Compound & Symmetry & System & Method & Remark & Result \\
\hline
tetragonal IrNi$_{3}$(110) surface & P4/mmm, no. 123 & t$_{film}$ = 9.2 Å & DFT-r2SCAN & - & net moment 0.84 μB/atom \\
rhombohedral Mg$_{2}$FeTaO$_{6}$ & R3, no. 146 & V$_{O}^{0}$ (site 1 of 2), 40-site supercell, all Δμ = 0 relative to the elemental phases & DFT-HSE06 & not the ground state; doubtful: it includes the strain energy of another functional's geometry & defect formation energy 5.44 eV \\
hexagonal TiCoSi & P-62m, no. 189 & Li$_{Co}$, 1-in-9 replacement & TM & - & density of states within about 0.4 eV of the Fermi level 0.671 states/eV per atom \\
tetragonal HfCoPt$_{2}$ & P4/mmm, no. 123 & - & DFT-r2SCAN & - & density of states within about 0.4 eV of the Fermi level 0.354 states/eV per atom; spin polarisation near the Fermi level -62.53 %; largest spin moment on one atom 1.200 μB \\
monoclinic Ru$_{5}$PdGa$_{6}$ & C2/m, no. 12 & - & DFT-r2SCAN & - & density of states within about 0.4 eV of the Fermi level 0.560 states/eV per atom \\
trigonal La$_{2}$GeI$_{2}$ & P-3m1, no. 164 & 2D sheet, 3-layer-thick film & rVV10 & - & electron affinity 4.61 eV \\
orthorhombic lithia (Li$_{2}$O) & Pnma, no. 62 & Re$_{Li}$ (3-fold site), doped with 12.5% rhenium & DFT-r2SCAN & doubtful: the moment doesn't fit the electron count, so bands are partly filled on this k-mesh & net spin moment of the cell 0.778 μB; largest spin moment on one atom 0.469 μB \\
trigonal CaMg$_{2}$P$_{2}$O$_{8}$ & P-3, no. 147 & - & AM05 & - & theoretical band gap 5.12 eV \\
trigonal Sn$_{5}$C$_{3}$Ge$_{2}$ & P3m1, no. 156 & V$_{Sn}^{0}$ (site 5 of 5), 30-atom simulation cell & DFT-r2SCAN & - & mean outward shift of the defect site's first shell of neighbours -0.126 Å; largest shift of a host atom 2.328 Å \\
cubic Hf$_{2}$MnRh(110) surface & Fm-3m, no. 225 & t$_{film}$ = 6.7 Å & EV93 & - & work function 3.66 eV \\
rhombohedral Mg$_{2}$RhAl$_{3}$ & R-3m, no. 166 & - & DFT-r2SCAN & - & lattice constant a 5.275 Å; lattice constant c 12.44 Å \\
rhombohedral RbScIn$_{2}$Cl$_{6}$ & R3, no. 146 & Zn$_{In}$ (site 2 of 2), 1-in-6 replacement & HISS & - & theoretical gap between filled and empty levels 1.567 eV; net spin moment of the cell 1 μB; largest spin moment on one atom 0.403 μB \\